First-principles data

uranium titanium nitride (UTi₄N₄) in I4/m was studied in r²SCAN, where its shear modulus equals 133 GPa and its Young's modulus of elasticity equals 331 GPa.
Within the study of a defect in HSE06 (with r2SCAN's lattice and size correction), Fe in an interstitial position in black ZnP₂ is found to have a donor level below the CBM (HSE06) of 0.52 eV and a HSE06 trap depth of the deepest defect level, relative to the nearest band edge of 0.52 eV.
Within r2SCAN+rVV10, ordered CdTe₀.₅S₀.₅ in P4̄m2 is found to have an elongation of the crystal's equilibrium form of 1, an equilibrium morphology flatness of 1.02, a relative area of the most exposed facet family in the Wulff construction of 66 %, a Wulff-shape surface energy Σγ_hkl A_hkl/ΣA_hkl of 0.413 J/m2, an energy of formation for a particle 5 nanometres in size of -0.513 eV per atom and a degree of sphericity of the equilibrium crystal habit of 0.92.
Within r2SCAN+rVV10, a (201)-oriented surface of silver zinc gallium telluride (AgZnGaTe₃) in C222 is found to have a surface energy σ of 0.46 J/m2.
Within r²SCAN, the (321) surface of YCu3V4O12 in Im-3 is found to have a surface energy σ of 1.21 J/m2.
A (133̄)-oriented surface of magnesium niobium nitride (Mg₂NbN₃) in C2/c was studied in r²SCAN, where its surface energy σ equals 1.17 J/m2.
spinel CdAl₂O₄ was studied in the study of doping limits (r2SCAN, against HSE06's band edges), where its n-type doping limit (E_CBM − E_F) equals 0.84 eV and its Fermi-level limit for hole doping, measured upward from the top of the valence band equals 2.37 eV.
A (010)-oriented surface of LaLu₁₅O₁₆Se₈ in Cm was studied in r²SCAN, where its surface energy σ equals 1.04 J/m2.
Within r2SCAN+rVV10, strontium nickel arsenide (SrNi₂As₂) in I4/mmm is found to have a net magnetization of 0.00 μB per atom.
Within r²SCAN, Th3Ni3Ge4 in I-43d is found to have an E_form of -0.69 eV per atom.
Within r²SCAN, BaRhO3 in C2/m is found to have a net magnetization of 0.20 μB per atom.
calcium copper titanium oxide (CaCu₃Ti₄O₁₂) in Im3̄ was studied in GGA-PBEsol, where its crystal density equals 5.11 g/cm³ and its ΔE vs. competing phases equals 31 meV/atom.
Within r²SCAN, lanthanum rhodium palladium germanide (LaRhPdGe₂) in I4̄m2 (remark: the magnetic order is undecided) is found to have a site magnetic moment (max.) of 0.28 μB, a saturation magnetization of 0.07 T, a magnitude of the spin polarisation of the Fermi-level density of states of 17 % and a FM stabilisation energy against the most favourable competing order of 2 meV per magnetic atom.
Within r²SCAN, a (100)-oriented surface of niobium ruthenium boride (Nb₃Ru₅B₂) in P4/mbm (remark: on the Nb side of (100), O next to Nb, H to Nb and Ru) is found to have a r2SCAN H₂O* dissociation barrier of 0.21 eV, a r2SCAN dissociative adsorption energy of H₂O (adjacent fragments) of -2.55 eV and a DFT-r2SCAN transition-state energy for bond cleavage in H₂O of -0.854 eV.
Within HSE, SrZnB₂O₅ in C2 is found to have a computed E_g (direct) of 6.00 eV, a computed E_gap with SO coupling of 5.46 eV, a crystal density of 3.90 g/cm³ and a ΔE vs. competing phases of 24 meV/atom.
zinc aluminum telluride (Zn₃Al₂Te₆) in R3 was studied in r2SCAN+rVV10, where its cell volume per atom equals 29.8 Å³/atom.
Within r²SCAN, TbTaO4 in P2/c is found to have a compression modulus of 165 GPa.
Within B3LYP, Ca₇Zn₂₄GeO₃₂ in P1 is found to have a net magnetization of 0.00 μB per atom.
barium manganese titanium oxide (Ba₂MnTiO₆) in R3̄m was studied in r²SCAN, where its site magnetic moment (max.) equals 2.51 μB, its saturation magnetization equals 0.00 T and its FM stabilisation energy against the most favourable competing order equals -11 meV per magnetic atom.
Within r²SCAN, manganese germanide (Mn₈Ge) in I4/mmm (NSP calculation) is found to have a computed electronic band gap of 0.00 eV.
ZrO2 in Pca21 was studied in r²SCAN, where its self-trapping energy of the electron polaron equals 0.28 eV and its energy of the self-trapped electron level below the conduction band edge equals 0.97 eV.
Sr₆Mg₂₃ intermetallic in Fm3̄m was studied in r²SCAN, where its net magnetization equals 0.00 μB per atom.
Within RPBE against the same mixture relaxed again, tungsten iridium carbide (W₁₅IrC₁₆) in Fmm2 (compare: mixture) is found to have a RPBE reaction energy for formation from the competing phases of 73 meV/atom.
A (001)-oriented surface of LaMgNi₂ intermetallic in Pmma was studied in the study of adsorption in HSE06+D4 (starting from r2SCAN's structures), where its ΔE_H* (HSE06+D4) equals -0.88 eV, its ΔE_S* (HSE06+D4) equals -2.98 eV and its ΔE_H* − ΔE_S* at the HSE06-D4 level equals 2.10 eV.
Within HSE, Al5As3S3 in Pmm2 is found to have a net magnetization of 0.00 μB per atom.
Within rev-vdW-DF2, ScHCl₂ in P6₃/mmc is found to have a net magnetization of 0.00 μB per atom.
Within r²SCAN, pyrite-type MgSe₂ in Pa3̄ is found to have an ε_∞ of 6.48.
Within r2SCAN+rVV10, ordered K₀.₅Li₀.₅BiS₂ in R3̄m is found to have a compression modulus of 47 GPa.
Within r2SCAN+U+rVV10, the (010) surface of MgSeO4 in Cmcm is found to have a surface energy σ of 0.86 J/m2.
Within GGA-PBEsol, Sc₆TcPd₅ intermetallic in Cmmm is found to have a crystal density of 7.26 g/cm³, a ΔE vs. competing phases of -6 meV/atom and a total DOS at the Fermi energy of 0.60 per eV per atom.
CaGeSe₂ in Pm was studied in r2SCAN+rVV10, where its smallest principal effective mass of holes equals 0.29 m0, its largest principal effective mass of holes equals 0.64 m0, its magnitude of the exchange splitting of the valence band edge equals 0.00 eV and its energy separation to the next band at the valence band maximum equals 2.04 eV.
β-GaSe was studied in G0W0@r2SCAN, before the exciton, where its computed G0W0 band gap without excitonic effects equals 2.22 eV.